{"compound": "tetragonal Sc-Pt-Al compound ScPt5Al2", "space_group": "I4/mmm", "method": "r²SCAN", "unscreened Drude plasma energy [eV]": 4.18, "minimum Drude plasma frequency over polarization directions [eV]": 3.87, "αs (opaque sample) [%]": 45, "visible light transmission (VLT) through a 10 nm film [%]": 18, "average interband contribution to Im(ε) in the 800–2500 nm range": 25}
{"compound": "rhombohedral Mg-Bi compound Mg5Bi", "space_group": "R32", "method": "r²SCAN", "unscreened Drude plasma energy [eV]": 5.91, "minimum Drude plasma frequency over polarization directions [eV]": 5.70, "lowest volume plasmon energy Ep [eV]": 11.48, "plasmonic quality factor −ε1/ε2 at 633 nm": 1.5, "αs (opaque sample) [%]": 19, "visible light transmission (VLT) through a 10 nm film [%]": 17}
{"compound": "SrAg2Si2", "space_group": "P4/nmm", "method": "r²SCAN", "unscreened Drude plasma energy [eV]": 5.50, "minimum Drude plasma frequency over polarization directions [eV]": 4.81, "lowest volume plasmon energy Ep [eV]": 12.87, "plasmonic quality factor −ε1/ε2 at 633 nm": 1.1, "αs (opaque sample) [%]": 35, "visible light transmission (VLT) through a 10 nm film [%]": 50}
{"compound": "La2PdAu3Ge4", "space_group": "P-4m2", "method": "r²SCAN", "unscreened Drude plasma energy [eV]": 4.26, "minimum Drude plasma frequency over polarization directions [eV]": 3.32, "lowest volume plasmon energy Ep [eV]": 13.01, "plasmonic quality factor −ε1/ε2 at 633 nm": 0.00, "αs (opaque sample) [%]": 42, "visible light transmission (VLT) through a 10 nm film [%]": 26}
{"compound": "tetragonal La-Mg-Ag compound LaMg4Ag5", "space_group": "P4/mmm", "method": "r²SCAN", "unscreened Drude plasma energy [eV]": 6.11, "minimum Drude plasma frequency over polarization directions [eV]": 4.91, "lowest volume plasmon energy Ep [eV]": 9.03, "plasmonic quality factor −ε1/ε2 at 633 nm": 0.86, "αs (opaque sample) [%]": 22, "visible light transmission (VLT) through a 10 nm film [%]": 25}
{"compound": "rhombohedral Sr-Ca-Ni-Ga compound SrCaNiGa", "space_group": "R3m", "method": "r²SCAN+rVV10", "unscreened Drude plasma energy [eV]": 4.23, "minimum Drude plasma frequency over polarization directions [eV]": 3.42, "lowest volume plasmon energy Ep [eV]": 4.77, "width Δ(ħω) of the transparency band above the plasmon [eV]": 0.00, "plasmonic quality factor −ε1/ε2 at 633 nm": 0.94, "αs (opaque sample) [%]": 35}
{"compound": "Y6Au2Zn", "space_group": "Immm", "method": "r²SCAN", "unscreened Drude plasma energy [eV]": 1.74, "minimum Drude plasma frequency over polarization directions [eV]": 1.45, "lowest volume plasmon energy Ep [eV]": 12.18, "plasmonic quality factor −ε1/ε2 at 633 nm": 0.35, "αs (opaque sample) [%]": 42, "visible light transmission (VLT) through a 10 nm film [%]": 31}
{"compound": "Mn2GaSe4", "space_group": "Fd-3m", "method": "r²SCAN", "unscreened Drude plasma energy [eV]": 2.01, "lowest volume plasmon energy Ep [eV]": 17.66, "αs (opaque sample) [%]": 69, "visible light transmission (VLT) through a 10 nm film [%]": 65, "average interband contribution to Im(ε) in the 800–2500 nm range": 10}
{"compound": "tetragonal Sc-Ru-In compound Sc2RuIn", "space_group": "P4/mmm", "method": "r²SCAN", "unscreened Drude plasma energy [eV]": 4.34, "minimum Drude plasma frequency over polarization directions [eV]": 3.74, "lowest volume plasmon energy Ep [eV]": 12.51, "αs (opaque sample) [%]": 46, "visible light transmission (VLT) through a 10 nm film [%]": 23, "width of the energy range where the principal components of Re ε differ in sign [eV]": 0.00}
{"compound": "orthorhombic Sc-Cu-In compound Sc6Cu5In", "space_group": "Cmmm", "method": "r²SCAN", "unscreened Drude plasma energy [eV]": 3.91, "minimum Drude plasma frequency over polarization directions [eV]": 3.66, "lowest volume plasmon energy Ep [eV]": 12.91, "plasmonic quality factor −ε1/ε2 at 633 nm": 0.06, "αs (opaque sample) [%]": 45, "visible light transmission (VLT) through a 10 nm film [%]": 44}
{"compound": "tetragonal Ba-Mg-In-Al compound Ba2Mg4In3Al", "space_group": "P-4m2", "method": "r²SCAN", "unscreened Drude plasma energy [eV]": 4.46, "minimum Drude plasma frequency over polarization directions [eV]": 3.88, "lowest volume plasmon energy Ep [eV]": 10.20, "plasmonic quality factor −ε1/ε2 at 633 nm": 0.10, "αs (opaque sample) [%]": 40, "visible light transmission (VLT) through a 10 nm film [%]": 30}
{"compound": "Y3RuPt2", "space_group": "Cmmm", "method": "r²SCAN", "unscreened Drude plasma energy [eV]": 4.58, "minimum Drude plasma frequency over polarization directions [eV]": 4.08, "lowest volume plasmon energy Ep [eV]": 10.91, "plasmonic quality factor −ε1/ε2 at 633 nm": 0.41, "αs (opaque sample) [%]": 38, "visible light transmission (VLT) through a 10 nm film [%]": 36}